Q: What does PET-OMAD-S (machine-learned potential) give for γ-TiAl [P4/mmm] (remark: doubtful: the cell and its end members may not have kept one structure)?
A: The energy of mixing from Al and Ti in the Fm-3m structure is -434.1 meV/atom.

Task: estimate the r²SCAN result for L12 LuPt₃.
Answer: density of states within about 0.2 eV of the Fermi level 0.695 states/eV per atom, Drude plasma energy (mean over directions) 5.049 eV and resistivity times mean free path, ρλ (mean over directions) 9.990 10⁻¹⁶ Ω m²

Q: What does PET-OMAD-S+D3(BJ) (machine-learned potential) give for layered LCO (-2% (101̄0) biaxial strain)?
A: The energy relative to the unstrained cell is 7.182 meV/atom and the mean in-plane stress, positive in tension is -7.664 GPa.

Q: What does HSE06@PBE give for GeO₄Sn [#119] (-1.5% (100) biaxial strain)?
A: The theoretical band gap is 3.24 eV.

Q: What does GGA-PBEsol give for wurtzite cadmium sulphide [#186] (under 4 GPa)?
A: The change in volume is -5.581 %.

Task: estimate the PET-OMat-S (machine-learned potential) result for cubic diamond (carbon) (+0.8% (001) biaxial strain).
Answer: mean lattice thermal conductivity at 300 K 2042 W/(m K), lattice thermal conductivity across the c axis at 300 K 2049 W/(m K), lattice thermal conductivity along the c axis at 300 K 2027 W/(m K) and mean lattice thermal conductivity at 300 K with a single isotope of each element 2905 W/(m K)
When unstrained C (diamond, Fd-3m) is measured, the thermal conductivity is 2000 W/(m K) (293 K) and the thermal conductivity is 2000 W/(m K) (type I).

Q: What does r²SCAN give for RuSiZr₂ [#194]?
A: The density of states within about 0.2 eV of the Fermi level is 0.811 states/eV per atom, the elastic constant C11 is 111.9 GPa, the elastic constant C12 is 139.9 GPa, the elastic constant C13 is 121.9 GPa, the elastic constant C33 is 196.3 GPa and the elastic constant C44 is 66.06 GPa.

Q: What does MS2 give for Ag₂Mo [#71]?
A: The density of states within about 0.2 eV of the Fermi level is 0.711 states/eV per atom, the mean Fermi velocity is 3.764 10⁵ m/s, the spin polarisation near the Fermi level is 14.43 % and the largest spin moment on one atom is 0.630 μB.